{"formula": "SrPbN2", "sg": "I-42d", "xc": "r²SCAN", "conduction-band effective mass [mₑ]": 0.23}
{"formula": "PbAg2S2", "sg": "P-3m1", "xc": "r²SCAN", "conduction-band effective mass [mₑ]": 0.19}
{"formula": "TaNbO2Br4I2", "sg": "Cm", "xc": "r²SCAN+D3(BJ)", "remark": "doubtful", "conduction-band effective mass [mₑ]": 4.58}
{"formula": "CaTl2GeSe4", "sg": "I-42m", "xc": "BEEF-vdW", "conduction-band effective mass [mₑ]": 0.59}